DFT results

PBEsol on HSE06 geometries run on wurtzite GaN (P63mc), Fe on Ga's site next to Li on Ga's site, charge +1, spin 3, about Cs symmetry, nucleus: Ga with 4 N at 1.93 to 1.95 Å, 5.57 Å from the atom with the most spin, mean of 2 alike (remark: may be spin-contaminated; not a gapped ground state in this method) finished: quadrupole coupling eQVzz/h of ⁶⁹Ga = 9.34 MHz, net spin on the atom (in its Voronoi cell) = -0.002 electrons